First-principles data

rutile TiO2, Cr at the Ti position, charge -1, spin 3/2, about D2h symmetry, nucleus: Cr with 6 O at 1.98 to 2.00 Å, part of the defect and with the most spin by PBEsol on HSE06 geometries (remark: not checked against measurements) → ⁵³Cr quadrupolar coupling constant CQ -2.52 MHz
zincblende GaAs, Cr at the Ga position, charge -1, spin 2, about Cs symmetry, nucleus: Cr with 4 As at 2.48 to 2.51 Å, part of the defect and with the most spin by PBEsol on HSE06 geometries (remark: not checked against measurements; rough, as it's sensitive to the k-mesh) → ⁵³Cr quadrupolar coupling constant CQ 13.2 MHz
zincblende SiC, Cr at the Si position, 3C polytype, charge 0, spin 1, about Td symmetry, nucleus: Cr with 4 C at 1.95 Å, part of the defect and with the most spin by PBEsol on HSE06 geometries (remark: not checked against measurements) → ⁵³Cr quadrupolar coupling constant CQ 0.00 MHz
HfZrO4 (hafnium zirconium oxide) (Pc), Cr at the Hf position, polar orthorhombic phase, Hf and Zr in alternate (001) planes, charge -2, spin 2, about C1 symmetry, nucleus: Cr with 5 O at 2.05 to 2.28 Å, part of the defect and with the most spin by DD-PBE0 on HSE06 geometries (remark: not checked against measurements) → ⁵³Cr quadrupolar coupling constant CQ 22.4 MHz
tetragonal SrTiO3 (I4/mcm), Cr at the Ti position, charge +1, spin 1/2, about C1 symmetry, nucleus: Cr with 6 O at 1.75 to 2.11 Å, part of the defect and with the most spin by PBEsol on HSE06 geometries (remark: not checked against measurements; some of the distortion may be the host's own) → ⁵³Cr quadrupolar coupling constant CQ -4.81 MHz